First-principles data

## Ga₂In₂PSb₃ (space group Amm2, #38), Ge_Ga defect (next to 4 Sb), 1 in every 8 substituted
PBEsol results
energy of substitution: 0.66 eV

## GaIn₂As₂Sb (space group Pmm2, #25), Al_Ga defect (next to 4 As), 1 in every 4 substituted
HSE06 results
energy of substitution: -0.36 eV

## Au5Sn (space group R32), Y substituting for Sn, 1 in 4
r²SCAN results
remark: doubtful
energy of substitution: -2.60 eV

## SnGe12Si3 (space group P3m1), Al substituting for Si (site 2 of 3), 1 in 9
r²SCAN+rVV10 results
remark: doubtful: it includes the strain energy of another functional's geometry
energy of substitution: 0.14 eV

## Al₂CaSi₂ (space group P6₃/mmc, #194), Pb_Si defect, 1 in every 12 substituted
r²SCAN+SOC results
energy of substitution: 0.69 eV

## ZrOTe (space group P4/nmm, #129), I_Te defect, 1 in every 8 substituted
rVV10 results
energy of substitution: -0.24 eV

## Ga₄PtIr₃Sr₂ (space group P4̄m2, #115), Al_Ga defect (site 1 of 3), 1 in every 16 substituted
r²SCAN results
energy of substitution: -0.37 eV

## Y2PtZn5 (space group P21/m), Au substituting for Zn (9-fold site), 1 in 20
HSE06 results
energy of substitution: -0.49 eV